{"compound": "reduced-density amorphous InGaZnO4 (ρ = 5.53 g cm⁻³)", "system": "O atom (bonded to 1 Ga and 2 Zn; to 1 Ga and 3 Zn without the defect; 2.88 Å from the defect) at an O vacancy (charge +2; the missing O was bonded to 1 Ga and 3 Zn; nearest metals Ga at 2.3 Å, Zn at 2.6 Å, Zn at 3.1 Å, Zn at 3.5 Å and Ga at 3.6 Å)", "method": "LAK on r2SCAN geometries", "remark": "such values missed their lab check; a learned potential made the glass", "¹⁷O quadrupolar coupling constant C_Q [MHz]": 3.54}